[r2SCAN+rVV10 shifted to the HSE06 gap] NaAg3Cl4 (I-42m): direct absorption edge (α = 1 μm⁻¹) = 3.30 eV, calculated excess of the optical onset over the energy gap = 0.51 eV, direct absorption edge (α = 10 μm⁻¹) = 4.73 eV, α_dir(589 nm) = 0.00 per μm, limiting efficiency of a 0.5-micrometre-thick solar cell based on the direct absorption spectrum = 1.8 %
[DFT-r2SCAN] ZrFeAl2 (P2_1/m, No. 11): total magnetic moment per atom = 0.00 μ_B/atom
[DFT-r2SCAN] Rh2AuGa2 (P4/mbm, No. 127): electronic density of states N(EF) with SO coupling = 0.42 per eV per atom
[DFT-r2SCAN] Na2MnScS4 (P2/m): magnetization = 0.30 T, DOS spin polarization at EF = 100 %
[DFT-r2SCAN] ZrTa4S8 (P6_3/mmc, No. 194): volume = 19.1 A^3/atom
[DFT-r2SCAN] Pr12Pt7In (I4/mcm, No. 140): DOS at the Fermi level = 0.74 per eV per atom
[DFT-r2SCAN] Ni2Sn5 (C2/c, No. 15): average partial charge on nickel by Bader partitioning = -0.49 e, average partial charge on tin by Bader partitioning = 0.19 e
[DFT-r2SCAN] Bi24V2O41 (P222, No. 16): splitting of the top two valence bands = 0.29 eV
[DFT-r2SCAN] Ta3W4 (I4/mmm, No. 139) (remark: metallic, and in good metals electrons carry most of the heat): Pugh's ductility index (B/G) = 2.34, longitudinal sound velocity = 4.78 km s⁻¹, transverse wave speed cT = 2.49 km s⁻¹, mean sound velocity vm = 2.79 km s⁻¹, characteristic Debye temperature Θ = 325 K, lower limit of lattice thermal conductivity = 0.83 W/m·K
[DFT-r2SCAN] Mg2Hg2OF6 (Fd-3m, No. 227): calculated Eg^dir (with SOC) = 1.52 eV
[DFT-r2SCAN] delafossite LaCuO2 (R-3m, No. 166): hydrostatic pressure coefficient of the energy gap = 2.9 meV/GPa, calculated dE_g/d ln V = -0.31 eV, calculated derivative of the smallest direct gap with respect to ln V = 0.32 eV, bulk modulus under hydrostatic loading = 107 GPa; vs experimental value: bulk modulus = 154 GPa (delafossite, powder, 298 K, 3rd-order Birch-Murnaghan fit, high-pressure XRD)
[DFT-r2SCAN] Sc2Ta3C4 (C2/m): Sc 3d projected DOS at the Fermi level (states/eV per Sc atom) = 0.42, Ta 5d projected DOS at the Fermi level (states/eV per Ta atom) = 0.45, C 2p projected DOS at the Fermi level (states/eV per C atom) = 0.11
[DFT-r2SCAN] La5Al2Ge (I4/mcm, No. 140): compression modulus = 46 GPa
[DFT-r2SCAN] Ba3Cu2Ga4 (P-6m2): Ba 5d projected DOS at the Fermi level (states/eV per Ba atom) = 0.64, Cu 3d projected DOS at the Fermi level (states/eV per Cu atom) = 0.087, Ga 4s projected DOS at the Fermi level (states/eV per Ga atom) = 0.015, Ga 4p projected DOS at the Fermi level (states/eV per Ga atom) = 0.60
[DFT-HSE06] Rb2KVF6 (P-1, No. 2): calculated band gap = 3.68 eV
[DFT-r2SCAN] TaNbCo (Fmmm, No. 69): abs. cross section per particle volume (small sphere in water, 400–700 nm) = 11 μm²/μm³, abs. cross section per particle volume (small sphere in water, 700–1350 nm) = 3.3 μm²/μm³
[DFT-r2SCAN] DyCu3Ga2 (P6/mmm, No. 191): wavelength of the reflectance dip = 450 nm, dip reflectance = 39 %
[DFT-r2SCAN] YSc2Se4 (P2/m, No. 10): bare intraband plasma frequency ħω_p = 3.34 eV, minimum unscreened ħω_p over polarizations = 2.93 eV, lowest plasmon energy = 1.27 eV, photon-energy span of the clear window above the plasmon = 1.16 eV, solar absorptance αs (opaque) = 69 %, daylight transmission at 10 nm thickness = 80 %
[DFT-r2SCAN] ordered Mg0.5Hg0.5S (P3m1, No. 156): Pugh's ductility index (B/G) = 3.42, longitudinal sound velocity = 4.07 km s⁻¹, transverse wave speed cT = 1.86 km s⁻¹, mean sound velocity vm = 2.10 km s⁻¹, characteristic Debye temperature Θ = 216 K, lower limit of lattice thermal conductivity = 0.52 W/m·K
[DFT-HSE06] SiN2 (Pa-3): calculated minimum direct band gap = 7.33 eV, bandgap calculated with spin–orbit coupling (SOC) = 6.73 eV
[DFT-r2SCAN] Sc2Hf2BiSb (I4mm), 121Sb Mössbauer spectrum: δIS (Sb, rel. to InSb) = 2.23 mm/s, Sb quadrupole coupling constant = 0.53 mm/s, EFG Vzz (Sb) = -1.20 ×10²¹ V/m², Sb-site field-gradient asymmetry parameter = 0.00
[DFT-r2SCAN] Nb2NiPt9 (P4/mmm): Bader volume averaged over Nb sites = 11.4 Å3, Bader volume averaged over Ni sites = 10.6 Å3, Bader volume averaged over Pt sites = 16.6 Å3
[DFT-HSE06] HgVTeO6 (C2/c): max abs(m) in V atomic spheres = 0.78 μ_B
[r2SCAN+rVV10 shifted to the HSE06 gap] NaH2SI (Pmma): direct absorption edge (α = 1 μm⁻¹) = 5.00 eV, calculated excess of the optical onset over the energy gap = 0.06 eV, direct absorption edge (α = 10 μm⁻¹) = 5.33 eV, α_dir(589 nm) = 0.00 per μm, limiting efficiency of a 0.5-micrometre-thick solar cell based on the direct absorption spectrum = 0.0 %